Relaxed structures from a DFT study of Ge on Si's site at the Si core of the 90° Shockley partial in SiC (F-43m)

They can include metastable forms and reference structures, such as a clean host or a free molecule. Learned potentials proposed many of the starting structures, and made any amorphous part.

The defect in the dipole's cell (C288GeSi287, charge +3, net moment 1 μB), relaxed in r2SCAN:
576
Lattice="15.0888 -15.1411 0.0158 16.9147 15.1411 -0.0209 0 0 12.3218" pbc="T T T"
C 8.443 -7.887 0.013
C 13.824 -7.882 0.006
C 19.141 -7.872 0.006
Si 15.607 -7.252 0.006
Si 20.908 -7.248 0.007
C 15.644 -5.362 0.009
C 20.929 -5.381 0.011
Si 22.701 -4.78 0.026
Si 12.089 -4.719 0.008
Si 17.433 -4.733 0.007
C 22.753 -2.898 0.026
C 27.848 -2.914 0.005
C 12.183 -2.819 0.014
C 17.535 -2.845 0.006
Si 14.029 -2.2 0.013
C 14.262 -0.313 0.021
Si 16.083 0.325 0.002
C 16.27 2.211 0.004
C 27.272 2.158 0.001
C 11.064 2.345 0.004
Si 18.079 2.841 -0.002
Si 12.827 2.906 0.007
C 18.15 4.731 0.002
C 23.549 4.678 0.026
C 12.864 4.767 0.011
Si 19.949 5.348 0.004
Si 25.352 5.322 0.001
Si 9.348 5.407 -0.007
Si 14.632 5.382 0.006
C 19.963 7.247 0
C 9.341 7.251 0.002
C 14.635 7.256 0.007
Si 11.108 7.863 0.023
Si 16.401 7.886 -0.001
Si 21.751 7.871 0.002
C 11.083 9.72 0.049
C 16.362 9.774 -0.007
C 21.724 9.776 -0.01
Si 12.829 10.36 0.005
Si 18.124 10.402 -0.013
Si 10.895 0.505 0.146
Si 23.544 2.752 0.063
Si 24.524 -2.32 0.17
C 25.059 -0.498 0.604
Si 8.775 0.552 1.178
C 26.594 -0.492 1.312
C 13.058 -12.935 1.539
Si 14.813 -12.292 1.541
C 14.742 -10.405 1.543
C 20.039 -10.372 1.536
Si 11.131 -9.808 1.548
Si 16.503 -9.765 1.543
C 11.13 -7.888 1.547
C 16.493 -7.883 1.545
C 21.779 -7.883 1.547
Si 12.929 -7.256 1.548
Si 18.262 -7.248 1.546
C 18.293 -5.37 1.547
C 7.549 -5.305 1.54
Si 20.068 -4.75 1.55
Si 9.37 -4.683 1.526
C 20.148 -2.869 1.543
C 3.807 -2.829 1.545
C 9.435 -2.742 1.532
Si 5.578 -2.195 1.547
Si 16.696 -2.205 1.545
C 22.169 -0.382 1.49
C 5.299 -0.293 1.537
C 16.924 -0.319 1.533
Si 18.758 0.311 1.502
Si 30.174 0.314 1.501
Si 3.424 0.351 1.522
C 3.268 2.231 1.521
C 18.956 2.198 1.531
C 8.457 2.349 1.471
Si 26.269 2.724 1.548
Si 20.795 2.801 1.534
Si 4.983 2.915 1.49
Si 15.426 2.853 1.546
Si 10.209 2.978 1.526
C 15.491 4.737 1.546
C 20.845 4.706 1.542
C 26.245 4.663 1.535
C 10.222 4.811 1.545
Si 6.701 5.41 1.518
Si 11.996 5.397 1.549
Si 17.275 5.366 1.542
C 22.666 7.246 1.545
C 17.288 7.257 1.54
Si 13.751 7.88 1.548
Si 19.068 7.881 1.538
C 13.715 9.753 1.548
C 19.035 9.78 1.531
Si 15.463 10.396 1.534
Si 20.81 10.407 1.528
C 15.374 12.283 1.518
Si 17.109 12.927 1.514
C 16.903 14.822 1.502
Si 23.549 -7.283 1.555
Si 7.544 -7.247 1.553
C 12.964 -5.351 1.552
C 23.543 -5.442 1.562
Si 25.293 -4.831 1.627
Si 14.772 -4.731 1.551
C 14.874 -2.836 1.556
Si 21.924 -2.27 1.555
Si 26.966 -2.327 1.552
Si 11.335 -2.168 1.552
C 11.694 -0.297 1.618
Si 13.481 0.337 1.577
C 13.635 2.222 1.551
Si 22.654 5.319 1.565
C 11.99 7.251 1.56
C 25.264 -2.991 1.716
C 24.385 2.106 1.655
Si 23.919 0.232 1.868
C 8.849 -0.242 2.949
C 29.286 -0.335 3.002
Si 21.339 0.268 3.02
Si 27.402 0.265 2.957
Si 7.612 2.945 3.015
C 15.723 -12.925 3.079
Si 17.46 -12.273 3.079
C 12.053 -10.423 3.085
C 17.399 -10.399 3.082
Si 13.833 -9.781 3.083
Si 19.148 -9.753 3.08
C 8.442 -7.889 3.093
C 13.824 -7.886 3.086
C 19.135 -7.889 3.085
Si 15.607 -7.255 3.086
Si 20.896 -7.267 3.086
Si 10.237 -7.244 3.086
C 15.645 -5.365 3.088
C 20.904 -5.415 3.089
C 10.258 -5.311 3.081
Si 22.67 -4.84 3.095
Si 6.643 -4.676 3.082
Si 12.084 -4.713 3.094
Si 17.432 -4.735 3.087
C 22.676 -3.018 3.091
C 27.851 -2.9 3.1
C 12.165 -2.806 3.112
C 17.533 -2.848 3.085
C 6.63 -2.705 3.07
Si 2.862 -2.212 3.077
Si 14.026 -2.196 3.101
Si 19.326 -2.223 3.081
Si 8.535 -2.139 3.054
C 2.638 -0.31 3.067
C 14.275 -0.308 3.12
C 19.54 -0.336 3.06
Si 0.816 0.327 3.059
Si 16.1 0.326 3.091
Si 10.858 0.401 3.11
Si 5.82 0.503 3.059
C 16.278 2.212 3.083
C 21.657 2.155 3.097
C 27.247 2.163 3.06
C 5.863 2.306 3.053
C 11.002 2.263 3.073
Si 18.087 2.84 3.076
Si 29.033 2.819 3.054
Si 12.801 2.873 3.084
C 12.845 4.744 3.09
C 18.156 4.733 3.079
C 23.546 4.678 3.126
C 7.584 4.786 3.06
Si 25.352 5.319 3.083
Si 9.348 5.414 3.08
Si 14.624 5.37 3.086
Si 19.956 5.351 3.081
C 14.629 7.248 3.087
C 9.337 7.257 3.088
C 19.974 7.259 3.077
Si 11.11 7.857 3.105
Si 16.398 7.883 3.08
Si 21.768 7.888 3.081
C 11.091 9.704 3.131
C 16.361 9.771 3.074
C 21.757 9.816 3.068
Si 12.828 10.363 3.094
Si 18.122 10.401 3.069
C 18.028 12.295 3.057
Si 14.466 12.917 3.05
Si 23.533 2.753 3.184
Si 24.357 -2.344 3.268
C 23.843 -0.513 3.732
C 22.303 -0.501 4.405
C 26.736 -0.379 4.543
Si 8.401 0.539 4.519
C 13.044 -12.938 4.615
Si 14.807 -12.296 4.618
C 14.738 -10.409 4.623
C 20.042 -10.372 4.622
Si 11.149 -9.786 4.627
Si 16.501 -9.768 4.623
C 11.141 -7.877 4.624
C 16.49 -7.887 4.626
C 21.781 -7.878 4.626
Si 12.935 -7.252 4.626
Si 18.259 -7.252 4.624
Si 23.549 -7.272 4.643
Si 7.543 -7.249 4.633
C 12.971 -5.352 4.628
C 18.288 -5.376 4.627
C 23.545 -5.424 4.648
C 7.547 -5.31 4.627
Si 20.061 -4.763 4.627
Si 9.36 -4.681 4.627
Si 14.777 -4.732 4.629
C 20.135 -2.892 4.624
C 3.823 -2.825 4.611
C 14.883 -2.84 4.633
C 9.385 -2.73 4.632
Si 21.907 -2.327 4.613
Si 26.96 -2.27 4.629
Si 5.6 -2.192 4.604
Si 16.699 -2.205 4.627
C 5.306 -0.285 4.603
C 16.926 -0.319 4.627
Si 18.738 0.315 4.607
Si 30.152 0.311 4.561
Si 3.432 0.359 4.602
C 3.274 2.235 4.602
C 13.629 2.229 4.629
C 18.944 2.204 4.62
C 8.452 2.329 4.593
Si 20.775 2.816 4.621
Si 26.34 2.804 4.633
Si 4.991 2.915 4.623
Si 10.23 2.948 4.622
Si 15.428 2.853 4.622
C 15.492 4.738 4.625
C 20.838 4.717 4.626
C 26.281 4.709 4.618
C 10.218 4.788 4.62
Si 22.647 5.332 4.647
Si 6.703 5.413 4.603
Si 11.996 5.389 4.634
Si 17.278 5.366 4.621
C 11.989 7.245 4.643
C 17.29 7.257 4.619
C 22.663 7.253 4.627
Si 13.752 7.875 4.629
Si 19.071 7.882 4.617
C 13.718 9.746 4.627
C 19.041 9.782 4.608
Si 15.464 10.398 4.613
Si 20.817 10.409 4.607
C 15.374 12.288 4.597
Si 17.11 12.929 4.593
C 16.898 14.824 4.57
Si 25.302 -4.819 4.686
C 25.279 -2.971 4.74
Si 11.286 -2.165 4.657
C 11.527 -0.263 4.698
Si 13.438 0.353 4.653
C 24.559 2.141 4.739
Si 24.988 0.259 4.952
C 7.827 -0.295 6.042
Si 21.512 0.259 6.049
Si 8.33 -2.175 6.122
C 2.667 -0.311 6.149
C 19.628 -0.339 6.106
C 29.367 -0.338 6.117
Si 0.817 0.328 6.138
Si 27.568 0.264 6.076
C 21.688 2.156 6.138
C 5.888 2.261 6.141
Si 29.044 2.829 6.148
Si 7.59 2.969 6.14
C 7.583 4.804 6.14
Si 18.13 10.406 6.149
C 18.042 12.303 6.136
Si 14.471 12.909 6.138
C 15.721 -12.925 6.156
Si 17.459 -12.275 6.161
C 12.057 -10.416 6.167
C 17.401 -10.397 6.161
Si 13.835 -9.778 6.166
Si 19.149 -9.739 6.16
C 8.443 -7.886 6.174
C 13.825 -7.883 6.167
C 19.142 -7.872 6.163
Si 15.608 -7.253 6.167
Si 10.241 -7.25 6.164
Si 20.908 -7.246 6.166
C 15.645 -5.363 6.17
C 20.928 -5.379 6.17
C 10.269 -5.328 6.154
Si 22.701 -4.78 6.186
Si 6.601 -4.717 6.167
Si 12.089 -4.72 6.166
Si 17.434 -4.733 6.167
C 22.753 -2.898 6.186
C 27.848 -2.913 6.166
C 6.533 -2.81 6.158
C 12.183 -2.818 6.168
C 17.537 -2.845 6.166
Si 2.885 -2.21 6.157
Si 14.031 -2.2 6.169
Si 19.337 -2.22 6.156
C 14.266 -0.312 6.174
Si 16.087 0.326 6.159
Si 6.067 0.385 6.164
C 16.271 2.212 6.164
C 27.272 2.158 6.161
C 11.075 2.361 6.17
Si 18.081 2.843 6.158
Si 23.544 2.752 6.224
Si 12.837 2.914 6.173
C 18.152 4.733 6.163
C 23.549 4.679 6.187
C 12.869 4.773 6.173
Si 25.351 5.323 6.162
Si 9.35 5.411 6.162
Si 14.636 5.386 6.168
Si 19.951 5.35 6.165
C 9.342 7.253 6.164
C 14.638 7.26 6.168
C 19.967 7.252 6.161
Si 11.109 7.864 6.185
Si 16.404 7.89 6.16
Si 21.756 7.877 6.164
C 11.083 9.721 6.21
C 16.367 9.778 6.154
C 21.733 9.786 6.151
Si 12.83 10.361 6.166
Si 24.524 -2.32 6.331
Si 10.918 0.524 6.311
C 25.058 -0.498 6.765
Si 8.806 0.535 7.384
C 26.593 -0.491 7.473
C 9.406 -2.732 7.624
C 8.456 2.337 7.646
C 13.06 -12.935 7.698
Si 14.815 -12.292 7.701
C 14.742 -10.405 7.703
C 20.037 -10.366 7.692
Si 11.131 -9.809 7.708
Si 16.504 -9.766 7.703
C 11.132 -7.89 7.705
C 16.493 -7.883 7.705
C 21.778 -7.875 7.705
Si 12.93 -7.256 7.708
Si 23.549 -7.28 7.717
Si 7.545 -7.246 7.716
Si 18.262 -7.247 7.706
C 12.966 -5.351 7.71
C 18.293 -5.369 7.707
C 23.543 -5.439 7.723
C 7.551 -5.304 7.704
Si 9.368 -4.679 7.676
Si 14.773 -4.73 7.71
Si 20.068 -4.749 7.71
C 20.148 -2.868 7.704
C 3.829 -2.819 7.705
C 14.875 -2.835 7.713
Si 21.924 -2.27 7.716
Si 26.966 -2.326 7.713
Si 5.607 -2.171 7.714
Si 11.334 -2.162 7.698
Si 16.697 -2.205 7.704
C 22.169 -0.381 7.651
C 5.339 -0.27 7.728
C 16.924 -0.318 7.692
Si 13.49 0.338 7.734
Si 18.758 0.311 7.662
Si 30.178 0.314 7.658
Si 3.467 0.352 7.699
C 3.269 2.231 7.681
C 13.642 2.223 7.712
C 18.956 2.199 7.692
Si 26.269 2.724 7.709
Si 20.795 2.802 7.695
Si 4.981 2.918 7.666
Si 15.429 2.855 7.708
Si 10.213 2.973 7.701
C 15.494 4.739 7.707
C 20.845 4.707 7.703
C 26.245 4.664 7.696
C 10.223 4.809 7.709
Si 22.654 5.321 7.726
Si 6.697 5.421 7.679
Si 11.997 5.396 7.713
Si 17.278 5.369 7.703
C 22.667 7.248 7.707
C 11.991 7.251 7.721
C 17.291 7.26 7.701
Si 13.752 7.88 7.71
Si 19.071 7.886 7.699
C 13.716 9.754 7.709
C 19.042 9.786 7.692
Si 15.465 10.397 7.694
Si 20.819 10.417 7.69
C 15.376 12.284 7.678
Si 17.112 12.928 7.673
C 16.909 14.822 7.656
Si 25.293 -4.83 7.788
C 11.716 -0.295 7.769
C 24.385 2.106 7.816
C 25.264 -2.99 7.877
Si 23.919 0.232 8.029
C 9.025 -0.266 9.097
Si 27.402 0.266 9.117
C 15.721 -12.925 9.238
Si 17.459 -12.275 9.24
C 12.053 -10.422 9.245
C 17.398 -10.399 9.242
Si 13.833 -9.781 9.244
Si 19.147 -9.75 9.24
C 13.824 -7.886 9.246
C 19.134 -7.886 9.245
Si 15.607 -7.254 9.246
Si 20.895 -7.263 9.246
Si 10.238 -7.244 9.242
C 15.645 -5.365 9.249
C 20.904 -5.412 9.25
C 10.26 -5.313 9.231
Si 6.649 -4.663 9.248
Si 17.432 -4.734 9.248
C 17.531 -2.848 9.246
C 6.644 -2.682 9.243
Si 2.861 -2.208 9.233
Si 19.325 -2.223 9.242
Si 8.579 -2.13 9.188
C 2.633 -0.31 9.22
C 19.539 -0.336 9.221
C 29.287 -0.335 9.16
Si 0.819 0.327 9.214
Si 21.338 0.268 9.181
C 11.01 2.248 9.235
C 16.28 2.212 9.245
C 27.247 2.163 9.22
C 5.84 2.341 9.218
Si 18.087 2.84 9.237
Si 29.033 2.819 9.214
Si 12.798 2.867 9.247
Si 7.589 2.973 9.183
C 18.157 4.734 9.241
C 7.581 4.811 9.213
Si 25.352 5.32 9.244
Si 9.347 5.418 9.243
Si 14.623 5.369 9.247
Si 19.957 5.353 9.243
C 14.629 7.247 9.248
C 9.339 7.261 9.249
C 19.976 7.261 9.239
Si 16.398 7.883 9.241
Si 21.77 7.892 9.242
C 16.361 9.771 9.235
C 21.762 9.823 9.231
Si 18.122 10.401 9.229
C 18.027 12.295 9.214
Si 14.467 12.918 9.21
C 8.443 -7.889 9.254
Si 22.67 -4.839 9.256
Si 12.084 -4.711 9.25
C 22.676 -3.016 9.252
C 27.851 -2.9 9.26
C 12.168 -2.805 9.26
Si 14.027 -2.195 9.257
C 14.277 -0.308 9.281
Si 16.099 0.326 9.252
Si 10.86 0.372 9.28
Si 5.949 0.51 9.297
C 21.656 2.155 9.258
Si 23.533 2.753 9.345
C 12.846 4.741 9.251
C 23.546 4.678 9.287
Si 11.111 7.858 9.267
C 11.092 9.705 9.292
Si 12.829 10.363 9.255
Si 24.357 -2.344 9.429
C 23.842 -0.512 9.893
Si 8.165 0.552 10.501
C 22.302 -0.501 10.567
C 9.436 -2.76 10.738
C 26.737 -0.379 10.703
Si 30.15 0.311 10.72
C 8.438 2.341 10.726
C 16.893 14.823 10.726
C 13.043 -12.938 10.776
Si 14.806 -12.296 10.778
C 14.737 -10.408 10.784
C 20.035 -10.363 10.786
Si 11.149 -9.785 10.787
Si 16.501 -9.768 10.783
C 11.14 -7.874 10.784
C 16.49 -7.886 10.787
C 21.779 -7.873 10.787
Si 12.935 -7.25 10.787
Si 18.259 -7.252 10.786
Si 23.549 -7.27 10.803
Si 7.543 -7.247 10.794
C 12.969 -5.35 10.788
C 18.288 -5.376 10.789
C 23.545 -5.423 10.809
C 7.549 -5.307 10.789
Si 20.061 -4.764 10.789
Si 25.302 -4.819 10.846
Si 9.37 -4.688 10.779
Si 14.775 -4.73 10.79
C 20.134 -2.892 10.786
C 3.803 -2.833 10.768
C 14.879 -2.839 10.793
Si 21.907 -2.327 10.775
Si 26.961 -2.269 10.79
Si 5.567 -2.177 10.763
Si 11.305 -2.165 10.812
Si 16.697 -2.205 10.788
C 5.207 -0.288 10.786
C 16.923 -0.319 10.79
Si 13.433 0.347 10.818
Si 18.737 0.315 10.768
Si 3.414 0.351 10.763
C 3.261 2.233 10.765
C 13.63 2.224 10.791
C 18.944 2.203 10.781
Si 20.775 2.816 10.783
Si 26.341 2.804 10.794
Si 4.977 2.923 10.774
Si 10.208 2.927 10.772
Si 15.425 2.851 10.784
C 15.491 4.736 10.786
C 20.838 4.717 10.787
C 26.281 4.709 10.779
C 10.216 4.778 10.779
Si 22.647 5.332 10.808
Si 6.699 5.419 10.761
Si 11.99 5.383 10.793
Si 17.276 5.364 10.782
C 11.988 7.242 10.803
C 17.288 7.255 10.78
C 22.664 7.253 10.788
Si 13.75 7.873 10.789
Si 19.069 7.879 10.778
C 13.717 9.744 10.788
C 19.036 9.778 10.769
Si 15.462 10.396 10.773
Si 20.811 10.407 10.767
C 15.371 12.287 10.757
Si 17.107 12.928 10.751
C 25.279 -2.97 10.901
C 11.549 -0.27 10.87
C 24.559 2.141 10.9
Si 24.989 0.259 11.112
C 7.785 -0.226 12.153
Si 21.512 0.259 12.21
Si 27.568 0.264 12.237
C 15.715 -12.926 12.319
Si 17.453 -12.274 12.318
C 12.056 -10.415 12.328
C 17.399 -10.396 12.324
Si 13.835 -9.777 12.327
Si 19.147 -9.738 12.322
Si 10.24 -7.248 12.326
C 10.268 -5.326 12.318
Si 6.589 -4.724 12.325
C 6.461 -2.83 12.315
Si 2.868 -2.213 12.314
Ge 8.326 -2.161 12.272
Si 19.336 -2.22 12.318
C 2.628 -0.315 12.309
C 19.627 -0.339 12.267
C 29.367 -0.339 12.278
Si 0.801 0.327 12.299
Si 6.024 0.383 12.3
C 21.688 2.156 12.299
C 5.874 2.263 12.294
Si 29.044 2.83 12.309
Si 7.584 2.965 12.274
C 7.579 4.803 12.296
C 18.03 12.297 12.296
Si 14.471 12.908 12.298
